compound & system & theory & remark & O 1s binding energy shift in the initial-state approximation, relative to the O mean in the pristine film [eV] & initial-state contribution to the O 1s binding energy shift, referenced to the same atom with no defect present [eV] \\
\hline
amorphous InGaZnO$_{4}$ generated with a cooling rate of 3 K/ps & O atom (bonded to 1 In, 1 Ga and 2 Zn; 2.62 Å from the defect) at an O vacancy (charge 0; the missing O was bonded to 2 Ga and 1 Zn; nearest metals Ga at 1.4 Å, Zn at 1.4 Å, Ga at 2.1 Å, Zn at 3.5 Å and Zn at 3.6 Å) & DFT-r2SCAN & not checked against measurements; a learned potential made the glass; with the core hole its sign may differ & -0.14 & 0.13 \\
a-In–Ga–Zn–O with cation ratio In:Ga:Zn = 4:1:1 & O atom (bonded to 1 In and 3 Zn; 2.60 Å from the defect) at interstitial H (charge -1; as H on metal; nearest metals Zn at 1.7 Å, Ga at 1.7 Å, Zn at 2.3 Å, Zn at 2.7 Å and Ga at 3.1 Å) & DFT-r2SCAN & not checked against measurements; a learned potential made the glass; usually not the lowest form at this charge; without the cell's charged background, about 0.2 eV higher per unit of positive charge; with the core hole its sign may differ & 0.28 & -0.16 \\